Computed values

* HfZnSr₂O₅ (Ima2): HSE06 calculated min. direct gap 4.60 eV